{"formula": "Si(110), with one H on each top Si atom", "case": "reaction Si-H* + GeH4 → Si-GeH3* + H2, 1.25 nm² cell, gas at 10 Pa", "xc": "transition-state theory on ωB97M-V//r2SCAN+rVV10", "remark": "r2SCAN+rVV10 missed its lab check on sticking probabilities; an upper limit", "log10 of the net rate per site in s⁻¹ at 150 °C, for this reaction in the absence of competing ones": -29.2, "log10 of the net rate per site in s⁻¹ at 250 °C, for this reaction in the absence of competing ones": -23.2, "log10 of the net rate per site in s⁻¹ at 350 °C, for this reaction in the absence of competing ones": -19.0, "log10 of the net rate per site in s⁻¹ at 450 °C, for this reaction in the absence of competing ones": -16.0}
{"formula": "amorphous Al2O3 with 7.2×10¹⁴ OH/cm²", "case": "reaction O-[C2H5]* + MoCl5 → O-MoCl4* + [C2H5]Cl at a full inhibitor layer of iodoethane (bound by EtI + H* → C2H5* + HI; 4.5 per nm²), less one molecule per cell,, A = 1.11 nm², P = 10 Pa", "xc": "transition-state theory on optB88-vdW//r2SCAN+rVV10", "remark": "not checked against measurements; one patch of a glass that a learned potential made; the slab has a lower form; with estimated vibrations", "log10 of the net rate per site in s⁻¹ at 250 °C, for this reaction in the absence of competing ones": -3.9, "log10 of the net rate per site in s⁻¹ at 400 °C, for this reaction in the absence of competing ones": -3.2, "log10 of the net rate per site in s⁻¹ at 550 °C, for this reaction in the absence of competing ones": -2.7}
{"formula": "bare Ru(0001)", "case": "reaction Ru(dmbd)(CO)3 → Ru(dmbd)(CO)2* + CO* (Ru(dmbd)(CO)3 = tricarbonyl(2,3-dimethylbutadiene)ruthenium) at a full inhibitor layer of aniline (bound by aniline → C6H6N* + ½ H2; 1.9 per nm²), 1.57 nm² cell, gas at 10 Pa", "xc": "transition-state theory on rev-vdW-DF2//r2SCAN+rVV10", "remark": "not checked against measurements; from a constrained structure, not a true saddle; the rate leaves out the wait in a deeper state, so may be far too fast; the top may be a constrained point on the way into the layer; with estimated vibrations", "log10 of the net rate per site in s⁻¹ at 150 °C, for this reaction in the absence of competing ones": -0.9, "log10 of the net rate per site in s⁻¹ at 250 °C, for this reaction in the absence of competing ones": -1.2, "log10 of the net rate per site in s⁻¹ at 350 °C, for this reaction in the absence of competing ones": -1.4}
{"formula": "amorphous HfO2 with 6.7×10¹⁴ OH/cm²", "case": "reaction O-H* + HfCp(NMe2)3 → O-Hf(C5H5)(NMe2)2* + HNMe2 (HfCp(NMe2)3 = (cyclopentadienyl)tris(dimethylamido)hafnium) at a full inhibitor layer of butanethiol (bound by BuSH + OH* → C4H9S* + H2O; 3.3 per nm²), A = 1.19 nm², P = 10 Pa", "xc": "transition-state theory on HSE06-D3(BJ)//r2SCAN+rVV10", "remark": "not checked against measurements; one patch of a glass that a learned potential made; with estimated vibrations", "log10 of the net rate per site in s⁻¹ at 150 °C, for this reaction in the absence of competing ones": -12.4, "log10 of the net rate per site in s⁻¹ at 250 °C, for this reaction in the absence of competing ones": -10.7, "log10 of the net rate per site in s⁻¹ at 350 °C, for this reaction in the absence of competing ones": -9.5}
{"formula": "clean Cu(111) surface", "case": "reaction Hf(MeCp)2Me(OMe) → Hf(MeCp)2(OMe)* + Me* (Hf(MeCp)2Me(OMe) = methoxo(methyl)bis(methylcyclopentadienyl)hafnium) at a full inhibitor layer of butylphosphonic acid (bound by BuPO3H2 → PC4H10O3* + ½ H2; 5.4 per nm²), A = 1.48 nm², P = 10 Pa", "xc": "transition-state theory on rev-vdW-DF2//r2SCAN+rVV10", "remark": "not checked against measurements; a product has no bond to the surface, and might desorb; a surface atom is drawn up, over an unknown barrier; from a constrained structure, not a true saddle; the inhibitors move aside, over an unknown barrier; the product can fall back, so it assumes a further step that takes 1 s; the top may be a constrained point on the way into the layer; with estimated vibrations", "log10 of the net rate per site in s⁻¹ at 150 °C, for this reaction in the absence of competing ones": -40.5, "log10 of the net rate per site in s⁻¹ at 250 °C, for this reaction in the absence of competing ones": -35.7, "log10 of the net rate per site in s⁻¹ at 350 °C, for this reaction in the absence of competing ones": -32.4}
{"formula": "clean W(110) surface", "case": "reaction HfCp(NMe2)3 → C11H22HfN3* + H* (by C-H scission; HfCp(NMe2)3 = (cyclopentadienyl)tris(dimethylamido)hafnium) at a full inhibitor layer of aniline (bound by aniline → C6H6N* + ½ H2; 2.0 per nm²), A = 1.48 nm², P = 10 Pa", "xc": "transition-state theory on optB88-vdW//r2SCAN+rVV10", "remark": "not checked against measurements; assumes that the H is carried off; its electronic state is in doubt; with estimated vibrations", "log10 of the net rate per site in s⁻¹ at 150 °C, for this reaction in the absence of competing ones": -0.6, "log10 of the net rate per site in s⁻¹ at 250 °C, for this reaction in the absence of competing ones": -1.8, "log10 of the net rate per site in s⁻¹ at 350 °C, for this reaction in the absence of competing ones": -2.7}
{"formula": "amorphous SiO2 with 4.1×10¹⁴ OH/cm²", "case": "reaction [C5H13O2Si]* + Ru(PhEt)(Et-chd) → [C5H13O2Si]Ru(PhEt)* + Et-chd (Ru(PhEt)(Et-chd) = (1-ethyl-1,4-cyclohexadiene)(ethylbenzene)ruthenium) at a full inhibitor layer of trimethoxy(propyl)silane (bound by Si(nPr)(OMe)3 + H* → SiC5H13O2* + CH4O; 2.8 per nm²), less one molecule per cell,, A = 1.45 nm², P = 10 Pa", "xc": "transition-state theory on HSE06-D3(BJ)//r2SCAN+rVV10", "remark": "not checked against measurements; from a constrained structure, not a true saddle; one patch of a glass that a learned potential made; the constraint may raise the top; the products lie above the transition state; the separated products may be too high; the slab has a lower form; with estimated vibrations", "log10 of the net rate per site in s⁻¹ at 150 °C, for this reaction in the absence of competing ones": -28.8, "log10 of the net rate per site in s⁻¹ at 250 °C, for this reaction in the absence of competing ones": -23.7, "log10 of the net rate per site in s⁻¹ at 350 °C, for this reaction in the absence of competing ones": -20.3}
{"formula": "clean TiN(100) surface", "case": "reaction BuCHCH2 → C6H11* + H* (by C-H scission, with the H going to the surface's N; BuCHCH2 = 1-hexene), A = 1.16 nm², P = 10 Pa", "xc": "transition-state theory on rev-vdW-DF2//r2SCAN+rVV10", "remark": "this method missed its lab check on sticking probabilities; crowded by its periodic images; the product can fall back, so it assumes a further step that takes 1 s; with estimated vibrations", "log10 of the net rate per site in s⁻¹ at 150 °C, for this reaction in the absence of competing ones": -16.4, "log10 of the net rate per site in s⁻¹ at 250 °C, for this reaction in the absence of competing ones": -16.0, "log10 of the net rate per site in s⁻¹ at 350 °C, for this reaction in the absence of competing ones": -15.6, "log10 of the net rate per site in s⁻¹ at 450 °C, for this reaction in the absence of competing ones": -15.3}
{"formula": "bare Mo(110)", "case": "reaction [C4H9S]* + HfCl4 → Cl* + [C4H9S]HfCl3* at a full inhibitor layer of butanethiol (bound by BuSH → C4H9S* + ½ H2; 5.9 per nm²), less one molecule per cell,, 1.54 nm² cell, gas at 10 Pa", "xc": "transition-state theory on optB88-vdW//r2SCAN+rVV10", "remark": "not checked against measurements; from a constrained structure, not a true saddle; the separated products may be too high; the top may be a constrained point on the way into the layer; with estimated vibrations", "log10 of the net rate per site in s⁻¹ at 150 °C, for this reaction in the absence of competing ones": -15.4, "log10 of the net rate per site in s⁻¹ at 250 °C, for this reaction in the absence of competing ones": -12.5, "log10 of the net rate per site in s⁻¹ at 350 °C, for this reaction in the absence of competing ones": -10.4}
{"formula": "Cu2O(100) with 5.6 bridging OH per nm² (a model of copper's native oxide)", "case": "reaction O-H* + Ru(EtCp)(NC4H4) → O-Ru(NC4H4)* + EtCpH (Ru(EtCp)(NC4H4) = (ethylcyclopentadienyl)(pyrrolyl)ruthenium), 1.43 nm² cell, gas at 10 Pa", "xc": "transition-state theory on r2SCAN+rVV10", "remark": "this method missed its lab check on sticking probabilities; a lower path may exist; with estimated vibrations", "log10 of the net rate per site in s⁻¹ at 150 °C, for this reaction in the absence of competing ones": -12.0, "log10 of the net rate per site in s⁻¹ at 250 °C, for this reaction in the absence of competing ones": -9.9, "log10 of the net rate per site in s⁻¹ at 350 °C, for this reaction in the absence of competing ones": -8.5, "log10 of the net rate per site in s⁻¹ at 450 °C, for this reaction in the absence of competing ones": -7.5}
{"formula": "a-Si3N4 slab terminated by NH2 (4.3 nm⁻²) and NH (4.3 nm⁻²)", "case": "reaction N-H* + Hf(NEtMe)4 → N-Hf(NEtMe)3* + HNEtMe (Hf(NEtMe)4 = tetrakis(ethylmethylamido)hafnium) at a full inhibitor layer of acetylacetone (enol) (bound by Hacac + NH2* → C5H7O2* + NH3; 3.4 per nm²), A = 1.16 nm², P = 10 Pa", "xc": "transition-state theory on optB88-vdW//r2SCAN+rVV10", "remark": "not checked against measurements; from a constrained structure, not a true saddle; its edge-sharing tetrahedra may be unusually reactive; one patch of a glass that a learned potential made; the final products' energy is unknown; the slab has a lower form; with estimated vibrations", "log10 of the net rate per site in s⁻¹ at 150 °C, for this reaction in the absence of competing ones": -84.9, "log10 of the net rate per site in s⁻¹ at 250 °C, for this reaction in the absence of competing ones": -69.7, "log10 of the net rate per site in s⁻¹ at 350 °C, for this reaction in the absence of competing ones": -59.3}
{"formula": "amorphous Ta2O5 with 4.7×10¹⁴ OH/cm²", "case": "reaction Ru(tmm)(CO)3 → Ru(tmm)(CO)2* + CO (Ru(tmm)(CO)3 = tricarbonyl(trimethylenemethane)ruthenium) at a full inhibitor layer of butanethiol (bound by BuSH + OH* → C4H9S* + H2O; 3.1 per nm²), less one molecule per cell,, A = 1.27 nm², P = 10 Pa", "xc": "transition-state theory on optB88-vdW//r2SCAN+rVV10", "remark": "not checked against measurements; an unconfirmed saddle; one patch of a glass that a learned potential made; the slab has a lower form; with estimated vibrations", "log10 of the net rate per site in s⁻¹ at 150 °C, for this reaction in the absence of competing ones": -13.2, "log10 of the net rate per site in s⁻¹ at 250 °C, for this reaction in the absence of competing ones": -10.5, "log10 of the net rate per site in s⁻¹ at 350 °C, for this reaction in the absence of competing ones": -8.9}